According to r²SCAN on HSE06 geometries, Cu on Zn's site next to a vacancy of Zn in wurtzite ZnO [P63mc] (charge -2, spin 1/2, about Cs symmetry, nucleus: Zn with 4 O at 1.94 to 1.97 Å, 3.29 Å from the atom with the most spin) (remark: the isotropic part lacks core polarization) has a ⁶⁷Zn isotropic hyperfine interaction A$_{iso}$ of -1.82 MHz and a ⁶⁷Zn dipolar hyperfine coupling T (A∥ = a$_{iso}$ + 2T) of 0.21 MHz.
At the r²SCAN on HSE06 geometries level, an O vacancy defect neighboring a Ga vacancy defect in IGZO [P2/m] (Ga and Zn ordered in rows, charge 0, spin 1/2, on the O site with 2 Ga and 2 Zn at a mean 1.99 Å, about C1 symmetry, nucleus: Zn with 4 O at 1.91 to 2.00 Å, 2.34 Å from the atom with the most spin) (remark: the isotropic part lacks core polarization) shows a ⁶⁷Zn isotropic hyperfine interaction A$_{iso}$ of -27.9 MHz and a ⁶⁷Zn dipolar hyperfine coupling T (A∥ = a$_{iso}$ + 2T) of 4.72 MHz.